DFT results

[PET-OMat-S (machine-learned potential)] Pb2CdSeTe2 [I4mm]: E_f = -0.40 eV/atom
[GGA-PBEsol] Fe2Pt [I4/mmm]: E_f = -0.06 eV/atom
[PBEsol+D3(BJ)] InGaS2 [R3m]: cell volume per atom = 22.5 Å³/atom
[GGA-PBEsol] rhombohedral Co2Cu3 [R-3m], (0001) plane strained biaxially by +1.5%: magnetic moment = 0.62 Bohr magnetons per atom